Computed values

Q: What does r²SCAN give for antimony-121 Mössbauer spectra of orthorhombic Ag2SbS3 (No. 71)?
A: The δ(Sb) relative to InSb is -5.48 mm/s, the electric quadrupole interaction parameter eQV_zz for antimony is 0.42 mm/s, the main component Vzz of the EFG tensor at Sb is -0.95 ×10²¹ V/m² and the (Vxx − Vyy)/Vzz at the Sb site is 0.75.

Task: estimate the r²SCAN result for the 121Sb Mössbauer spectrum of Ba2Zn3Sb2O2 (I4/mmm).
Answer: δ(Sb) relative to InSb 0.92 mm/s, electric quadrupole interaction parameter eQV_zz for antimony -2.39 mm/s, main component Vzz of the EFG tensor at Sb 5.46 ×10²¹ V/m² and (Vxx − Vyy)/Vzz at the Sb site 0.00

Q: What does r²SCAN give for the 121Sb Mössbauer spectrum of TiCuSb (I4/mmm)?
A: The δ(Sb) relative to InSb is 1.96 mm/s, the electric quadrupole interaction parameter eQV_zz for antimony is -2.64 mm/s, the main component Vzz of the EFG tensor at Sb is 6.03 ×10²¹ V/m² and the (Vxx − Vyy)/Vzz at the Sb site is 0.00.

Q: What does r²SCAN give for the 121Sb Mössbauer spectrum of PbAl2Sb2O7 (R32)?
A: The δ(Sb) relative to InSb is -1.87 mm/s, the electric quadrupole interaction parameter eQV_zz for antimony is 14.81 mm/s, the main component Vzz of the EFG tensor at Sb is -33.8 ×10²¹ V/m² and the (Vxx − Vyy)/Vzz at the Sb site is 0.00.